Computed values

SevenNet-l3i5 (machine-learned potential) gives AlNi7 (I4/mmm) a softest optical mode frequency at q = 0 (negative if unstable) of 141.3 cm^-1.

MS2 predicts that In2GaP2As (Immm) (remark: doubtful: it includes the strain energy of another functional's geometry) has a formation enthalpy of 0.00 eV/atom.